Computed values

Formula, Symmetry, Method, c33 [GPa], c44 [GPa], Poisson's ratio (Hill), Longitudinal wave speed c_L in a polycrystal [km/s], v_t (polycrystal) [km/s], θ_D from elastic constants [K]
BeMg6Se3Te4, "R3m, rhombohedral", DFT-PBEsol, 76.64, 10.76, 0.351, 4.038, 1.933, 211.8
Cs2AsF5, "I4mm, tetragonal", DFT-PBEsol, 31.10, 6.68, 0.321, 2.529, 1.298, 153.8